First-principles data

According to HSE, NbIr2Al5 (space group I4/mmm) has a bulk modulus K of 169 GPa.
According to EAM (force field), FeCo<sub>3</sub>Pd<sub>3</sub> (space group Imm2) has a bulk modulus K of 182 GPa.
According to r²SCAN, BaAl2HfO6 (space group R-3) has a bulk modulus K of 118 GPa.
According to rev-vdW-DF2, Hf<sub>2</sub>N<sub>2</sub>BrI (space group Pmm2) has a bulk modulus K of 42 GPa.
At the MACE-MPA-0 (machine-learned potential) level, Ir3AlB (space group R-3m) shows a bulk modulus K of 228 GPa.
According to GGA-PBEsol, Ba<sub>2</sub>CaS<sub>3</sub> (space group P-3m1) has a bulk modulus K of 50 GPa.
At the GGA-PBEsol level, CsAgAu<sub>2</sub>Se<sub>2</sub> (space group C2/m) shows a bulk modulus K of 13 GPa.
According to SOGGA11, InGa2AlP4 (space group P-42m) has a bulk modulus K of 80 GPa.
According to GGA-PBEsol, HfNb<sub>2</sub>WC<sub>4</sub> (space group R3m) has a bulk modulus K of 319 GPa.
At the PET-OMat-S (machine-learned potential) level, MgCu2Zn3Si2 (space group P3m1) shows a bulk modulus K of 68 GPa.
At the PET-OMAD-S (machine-learned potential) level, Ta2Zr2S6TeSe (space group Cm) shows a bulk modulus K of 28 GPa.
At the PET-OMat-S (machine-learned potential) level, Nb2WCo4Pt (space group Pmmm) shows a bulk modulus K of 220 GPa.
At the GGA-PBEsol level, SrCaNI (space group R3m) shows a bulk modulus K of 51 GPa.
According to SevenNet-l3i5 (machine-learned potential), NiAg4 (space group Immm) (on the lattice of AuAg4) has a bulk modulus K of 78 GPa.
At the GGA-PBEsol level, CoRuNi<sub>2</sub>Cu<sub>8</sub> (space group I4/mmm) shows a bulk modulus K of 194 GPa.
According to GGA-PBEsol, Mg<sub>4</sub>Pd<sub>3</sub>In (space group P4/mmm) has a bulk modulus K of 86 GPa.
At the GGA-PBEsol level, CrIn<sub>12</sub> (space group Im-3) (remark: not the ground state) shows a bulk modulus K of 45 GPa.
According to PET-OMAD-S (machine-learned potential), La4AgAuGa4 (space group Cm) has a bulk modulus K of 62 GPa.
According to r²SCAN, CaLaInSn (space group Amm2) has a bulk modulus K of 47 GPa.
According to GGA-PBEsol, Rh<sub>5</sub>PtAl<sub>6</sub> (space group Cmmm) has a bulk modulus K of 210 GPa.
According to GGA-PBEsol, ZnAlNSe (space group R3m) has a bulk modulus K of 110 GPa.
According to HSE, TaMo<sub>15</sub> (space group Pm-3m) has a bulk modulus K of 286 GPa.
According to MACE-MPA-0 (machine-learned potential), Na<sub>2</sub>YBiTe<sub>4</sub> (space group P2/m) has a bulk modulus K of 25 GPa.
At the DFT-LDA level, Fe<sub>2</sub>CoPdNi<sub>4</sub> (space group P4/mmm) shows a bulk modulus K of 243 GPa.
At the r²SCAN+D3(BJ) level, C<sub>8</sub>H<sub>6</sub>Se<sub>2</sub> (space group P2<sub>1</sub>/c) shows a bulk modulus K of 11 GPa.
At the SevenNet-l3i5 (machine-learned potential) level, RbBrF (space group I4/mmm) shows a bulk modulus K of 18 GPa.
According to PET-MAD-S 1.6+D3(BJ) (machine-learned potential), LiIn<sub>3</sub>P<sub>2</sub>Te<sub>2</sub> (space group P-4m2) has a bulk modulus K of 42 GPa.
According to r²SCAN, NbAg<sub>3</sub> (space group Fm-3m) has a bulk modulus K of 140 GPa.
According to PET-OMat-S (machine-learned potential), TiFe<sub>3</sub>In<sub>2</sub> (space group P4/mmm) has a bulk modulus K of 76 GPa.
At the MEAM (force field) level, Fe<sub>2</sub>CoNi<sub>9</sub> (space group P4/mmm) shows a bulk modulus K of 188 GPa.
At the PET-OMat-S (machine-learned potential) level, Ta<sub>2</sub>Mn<sub>4</sub>GeSi (space group P4/mmm) (lattice fixed to that of V<sub>2</sub>Mn<sub>4</sub>GeSi) shows a bulk modulus K of 321 GPa.
According to HSE, BaZn2O3 (space group Immm) has a bulk modulus K of 125 GPa.